With r2SCAN+rVV10, we obtain for a bilayer of BiTeCl (Te-Bi-Cl from the bottom) in AbC BaC stacking (sites lettered from the bottom, anions in capitals) a distance from the top atomic plane of the lower layer to the bottom atomic plane of the upper layer of 3.024 Å, an interlayer shear mode of rigid layers of 14.1 1/cm and a wavenumber of the rigid-layer breathing mode of 22.8 1/cm.
Calculations on perovskite BaTiO₃ with 1 La and 1 K for Ba per 8 formula units (lowest-energy configuration found, zero stress, space group Cm, pseudocubic axes with a ≤ b ≤ c) with PBEsol on r2SCAN+rVV10 geometries (remark: not checked against measurements) yield a mean Born effective charge Z*aa of Ba of 2.79 e, an average Born effective charge of Ba along the b axis of 2.79 e, an average dynamical effective charge of barium in the c direction of 2.80 e, a mean Born effective charge Z*aa of K of 1.22 e, an average Born effective charge of K along the b axis of 1.22 e and an average dynamical effective charge of potassium in the c direction of 1.22 e.
With DFT-HSE06, we obtain for La-site Sb in hexagonal La₂O₃ (P-3m1) (charge +1, spin 1/2, about C3v symmetry, nucleus: Sb with 4 O at 1.99 Å, part of the defect and with the most spin) (remark: this charge is never the stable one; the isotropic part lacks core polarization) a ¹²¹Sb isotropic hyperfine parameter a of 7821 MHz and an anisotropic ¹²¹Sb hyperfine constant b (A∥ = a + 2b) of 198 MHz.
With optB86b-vdW on r2SCAN geometries, we obtain for Sn diffusion by exchange with a vacancy in hexagonal tungsten carbide WC (P-6m2) (occupying the C lattice site, associated with a missing C atom) (remark: not checked against measurements; an upper bound; activation energies built on it missed their lab check) an activation energy for migration within the (001) plane of 3.71 eV, an upper bound on the migration barrier for three-dimensional diffusion of 5.42 eV and a peak energy of the highest impurity–vacancy exchange step, measured from the most strongly bound impurity–vacancy pair of 3.17 eV.
With r2SCAN+rVV10, we obtain for the reaction Na-O + HF → Na-F + H-O of one molecule with one Na-O bond in vitreous Na₂Si₂O₅ (at one 2.24 Å bond picked as typical, with the attacked Na bonded to 5 O, and the leaving O to 1 Si and 4 Na at angles of 96°, 99°, 101° and 170° to the bond) (remark: this method missed its lab check on reaction energies; a learned potential made the glass; other bonds change too; the search is unsure in glasses with a metal; the molecule falls apart with no barrier; the attacked bond doesn't fully break) a ΔG of reaction at 25 °C, 1 bar per gas of -0.35 eV, a ΔG of reaction at 400 °C, 1 bar per gas of 0.23 eV and a ΔG of reaction at 900 °C, 1 bar per gas of 0.98 eV.
With LC-ωPBE-D3(BJ)/SMD//B3LYP-D4, we obtain for Si–C bond breaking by HF molecules in aqueous solution for SiF₃–CH₂NH₂, a cluster model of an unexposed or plasma-treated low-k dielectric film (explicit solvation by 3 further H2O, 1 mol dm⁻³ etchant, by an associative mechanism) (remark: this method missed its lab check) a ΔG(separated reactants → reactant complex) at 25 °C of -6.4 kJ mol⁻¹, a Gibbs free energy of the first transition state (Si-O bond formation and H transfer) relative to the separated reactants at 25 °C of 14.3 kJ mol⁻¹, a Gibbs free energy of the first intermediate (adduct) relative to the separated reactants at 25 °C of -54.5 kJ mol⁻¹, a relative Gibbs energy of TS2 at 25 °C (forming Si–F bond, 3 H transfers, separated reactants = 0) of -12.1 kJ mol⁻¹, a ΔG of the second intermediate vs. separated reactants (adduct, 25 °C) of -56.2 kJ mol⁻¹ and a relative Gibbs free energy G_rel of TS3 versus separated reactants, Si-C bond breaking and H transfer, 25 °C of 47.7 kJ mol⁻¹.
Calculations on one H2 molecule in amorphous MgAl2O4 (at one cell's lowest site, centred 2.37 Å from the nearest atom of the undisturbed glass, closest contact H to O 2.31 Å, at rest) with r2SCAN+rVV10 (remark: a learned potential made the glass) yield a net Bader charge on the molecule of -0.03 e, an intramolecular bond distance of 0.746 Å, a maximum atomic displacement of the glass of 0.13 Å and a strain energy E_strain of the host glass of 0.06 eV.
Calculations on the reaction O-H* + V(NMe2)4 → O-V(NMe2)3* + HNMe2 (first ligand exchange) on hydroxylated monoclinic-phase HfO₂ (-111), OH site density 2.3 per nm² terminal plus 2.3 per nm² bridging (1.31 nm² surface cell) with ωB97M-V//r2SCAN+rVV10 (remark: not checked against measurements) yield an energy of adsorption before reaction, with negative values for bound states of -1.48 eV, a reaction energy with both reactants and products at infinite separation of -1.55 eV, a best-site reaction energy including product desorption, from separated reactants to separated products (best of the sites found) of -2.80 eV, an energy change from separated reactants to products still adsorbed on the surface of -2.22 eV and a desorption energy of the volatile product of 0.67 eV.
Calculations on the reaction C2H5* + H* → C2H6(g) (recombinative desorption) at two bonded surface atoms (Al-C2H5 and As-H) on otherwise clean AlAs(110) (1.36 nm² cell) with transition-state theory on ωB97M-V//r2SCAN+rVV10 (remark: r2SCAN+rVV10 missed its lab check on barriers; a higher saddle may lie on the way) yield a log10 of the rate constant in s⁻¹ at 400 °C of 1.6, a log10 of the rate constant in s⁻¹ at 550 °C of 3.7 and a log10 of the rate constant in s⁻¹ at 700 °C of 5.1.
Calculations on the gas-phase protolysis GeH4 + HBr → GeH3Br + H2 with ωB97M-V//ωB97X-D3(BJ) yield a ΔHr(T = 298 K) of -60.7 kJ mol⁻¹, a ΔG of reaction at 100 °C and 1 bar of -57.1 kJ mol⁻¹, a ΔG of reaction at 200 °C and 1 bar of -56.5 kJ mol⁻¹, a ΔG of reaction at 300 °C and 1 bar of -56.1 kJ mol⁻¹ and a ΔG of reaction at 400 °C and 1 bar of -55.8 kJ mol⁻¹.
With r2SCAN+rVV10//rev-vdW-DF2, we obtain for MoCl₄* → MoCl₃* + Cl* on the Si-terminated Mo₃Si(110) surface with 7.4 CH₃/nm² preadsorbed (surface cell area 1.35 nm²) (remark: the same calculation in rev-vdW-DF2 missed its lab check on clean surfaces' barriers; the layer has a lower arrangement that the search missed; the layer rearranges into a higher form than its reference, and a lower one may exist; it binds differently on the clean surface) a difference in gas-referenced transition-state energy between the covered and clean surfaces (covered − clean) of 3.70 eV.
With DFT-HSE06, we obtain for an Al vacancy in rhombohedral LaAlO₃ (spin-polarized, total moment 1 μB at charge state -2 and 0 μB at charge state -3) (remark: one charge is never the lowest (negative U); such values missed their lab check) a PL FWHM (0 K, electron capture, initial charge -2) of 0.59 eV.